DFT results

[r2SCAN on HSE06 geometries] indium gallium zinc oxide (space group P2/m, no. 10), Al–O complex (Al_Zn–Oᵢ), Ga and Zn ordered in rows, charge 0, spin 1/2, about C1 symmetry, nucleus: O with 2 Ga at 1.83 to 1.88 Å and 2 Zn at 2.05 to 2.25 Å, 2.49 Å from the atom with the most spin (remark: this charge is never the stable one): ¹⁷O quadrupole coupling constant = 4.02 MHz, Voronoi spin population of the atom = 0.029 electrons
[r2SCAN on HSE06 geometries] magnesium monoxide (space group Fm3̄m, no. 225), substitutional C impurity at the O site (C_O), charge -1, spin 1/2, about D3d symmetry, nucleus: O with 6 Mg at 2.07 to 2.17 Å, 3.02 Å from the atom with the most spin, mean of 6 alike: ¹⁷O quadrupole coupling constant = 0.27 MHz, Voronoi spin population of the atom = 0.024 electrons
[r2SCAN on HSE06 geometries] α-Al2O3 (space group R-3c), Cu on Al's site, charge 0, spin 1, about C3 symmetry, nucleus: O with 4 Al at 1.86 to 1.97 Å, 4.66 Å from the atom with the most spin, mean of 3 alike: ¹⁷O quadrupole coupling constant = 2.22 MHz, Voronoi spin population of the atom = 0.011 electrons
[r2SCAN on HSE06 geometries] monoclinic ZrO2 (space group P21/c), Fe on Zr's site, charge +1, spin 5/2, about C1 symmetry, nucleus: O with 1 Fe at 2.07 Å and 3 Zr at 2.11 to 2.24 Å, 2.07 Å from the atom with the most spin: ¹⁷O quadrupole coupling constant = -1.89 MHz, Voronoi spin population of the atom = 0.122 electrons
[DD-PBE0 on HSE06 geometries] monoclinic HfO2 (space group P21/c), interstitial Ta, charge -2, spin 1/2, about C1 symmetry, nucleus: O with 4 Hf at 2.15 to 2.27 Å and 1 Ta at 2.22 Å, 2.22 Å from the atom with the most spin (remark: this charge is never the stable one; the sign means little, as η is near 1): ¹⁷O quadrupole coupling constant = 1.76 MHz
[r2SCAN on HSE06 geometries] zircon-type hafnium(IV) silicate, vacant Si site (Va_Si), charge -2, spin 1, about C2 symmetry, nucleus: O with 1 Si at 1.62 Å and 2 Hf at 2.25 to 2.27 Å, 2.22 Å from the atom with the most spin, mean of 2 alike (remark: this charge is never the stable one): ¹⁷O quadrupole coupling constant = -3.84 MHz, Voronoi spin population of the atom = 0.088 electrons
[r2SCAN on HSE06 geometries] α-quartz silicon(IV) oxide (space group P3₂21, no. 154), substitutional C impurity at the O site (C_O), charge 0, spin 1, about C1 symmetry, nucleus: O with 2 Si at 1.61 to 1.62 Å, 2.73 Å from the atom with the most spin: ¹⁷O quadrupole coupling constant = -4.84 MHz, Voronoi spin population of the atom = 0.036 electrons
[HSE06 hybrid DFT] beta-gallium sesquioxide (space group C2/m, no. 12), Si–O complex (Si_Ga–Oᵢ), charge 0, spin 1/2, on the Ga site with 4 O at a mean 1.84 Å, about C1 symmetry, nucleus: O with 1 Si at 1.76 Å, 2 Ga at 1.92 to 2.02 Å and 1 O at 2.01 Å, 2.01 Å from the atom with the most spin (remark: this charge is never the stable one; the sign means little, as η is near 1): ¹⁷O quadrupole coupling constant = -2.29 MHz, asymmetry parameter of the electric-field-gradient (EFG) tensor = 0.94
[r2SCAN on HSE06 geometries] wurtzite zinc monoxide, substitutional Ru impurity at the Zn site (Ru_Zn), charge +1, spin 5/2, about C3v symmetry, nucleus: O with 4 Zn at 1.97 to 2.01 Å, 3.19 Å from the atom with the most spin: ¹⁷O quadrupole coupling constant = 0.28 MHz, Voronoi spin population of the atom = 0.007 electrons
[r2SCAN on HSE06 geometries] hafnium zirconate (space group Pc, no. 7), substitutional Fe impurity at the Hf site (Fe_Hf), polar orthorhombic phase, Hf and Zr in alternate (001) planes, charge +2, spin 2, about C1 symmetry, nucleus: O with 1 Fe at 1.83 Å and 2 Zr at 2.14 to 2.22 Å, 1.83 Å from the atom with the most spin (remark: a lower, rearranged state exists; the ground state is unsure): ¹⁷O quadrupole coupling constant = -6.48 MHz, Voronoi spin population of the atom = 0.075 electrons
[HSE06 hybrid DFT] rutile TiO2 (space group P42/mnm), vacancy of O, charge 0, spin 1, about C1 symmetry, nucleus: O with 3 Ti at 1.87 to 2.03 Å, 2.03 Å from the atom with the most spin, the lower in isotropic coupling's size of 2 such (remark: the sign means little, as η is near 1): ¹⁷O quadrupole coupling constant = -1.26 MHz, asymmetry parameter of the electric-field-gradient (EFG) tensor = 0.91